Simulation summary

At the RPBE against the same structure level, SrTa2O6 in P4/mmm (compare: structure) shows a relative energy ΔE_RPBE with respect to the trial's reported lower-energy structure of 25 meV atom⁻¹.

At the RPBE against the same structure level, LuAuGe in F-43m (compare: structure) shows a relative energy ΔE_RPBE with respect to the trial's reported lower-energy structure of 44 meV atom⁻¹.

According to RPBE against the same structure, HP-Bi2O3 in P31c (compare: structure) has a relative energy ΔE_RPBE with respect to the trial's reported lower-energy structure of 46 meV atom⁻¹.

According to RPBE against the same structure, ScPdAs in P-62m (compare: structure) has a relative energy ΔE_RPBE with respect to the trial's reported lower-energy structure of 7 meV atom⁻¹.